First-principles data

B3LYP-D4/C-PCM gives the third transition state for Si–N bond cleavage by aqueous H<sub>3</sub>PO<sub>4</sub> in the silicon nitride cluster model Si(NH<sub>2</sub>)<sub>3</sub>-NH<sub>2</sub> (4 further explicit waters, etchant at 1 mol/L, associative path; at this point: H transfer) a Si-N bond distance (bond to the leaving group) of 1.798 Å and a magnitude of the imaginary vibrational frequency of 954 cm⁻¹. B3LYP-D4/C-PCM gives the first transition state of Si-N bond cleavage by the F⁻ ion in SiF<sub>3</sub>-NHSiH<sub>3</sub>, a SiN_x cluster model, in aqueous solution (6 further explicit waters, etchant at 1 mol/L, associative path; at this point: Si-F forms) a Si-N bond distance (bond to the leaving group) of 1.661 Å, a magnitude of the imaginary vibrational frequency of 36 cm⁻¹, an internuclear distance of the nascent Si–F bond of 3.209 Å and an angle between the incoming and leaving groups at the reaction center of 62 degrees. ωB97X-D3(BJ) gives the TS‡ of the gas-phase silylation Si<sub>2</sub>H<sub>6</sub> + Zr(N(CH<sub>3</sub>)<sub>2</sub>)4 → SiH<sub>3</sub>N(CH<sub>3</sub>)<sub>2</sub> + Zr(N(CH<sub>3</sub>)<sub>2</sub>)3(SiH<sub>3</sub>) (on the singlet surface) a distance between the Si and N atoms of the bond being made of 1.86 Å and a Mayer bond order of the developing silicon–nitrogen bond of 0.75. B3LYP-D4/C-PCM gives the aqueous-phase intermediate in acid hydrolysis of the Si-N bond of cluster SiF<sub>3</sub>-N(CH<sub>3</sub>)<sub>2</sub> (SiCN model) with H<sub>3</sub>O⁺ (3 further explicit waters, etchant at 1 mol/L, associative path; at this point: adduct) a Si-N bond distance (bond to the leaving group) of 1.953 Å, a silicon–oxygen distance in the new bond of 1.665 Å and a ∠(new bond, bond to LG) of 89 degrees.